We ran LAK on r2SCAN geometries on an O atom (bonded to 3 In and 1 Ga; 3.07 Å from the defect) at interstitial H (charge +1; as a hydroxyl; nearest metals Zn at 2.4 Å, In at 2.6 Å, Ga at 2.6 Å, In at 2.8 Å and In at 2.9 Å) in amorphous InGaZnO<sub>4</sub> quenched at 270 K/ps (remark: such values missed their lab check; a learned potential made the glass) and found that its quadrupole coupling C_Q of ¹⁷O is 2.86 MHz.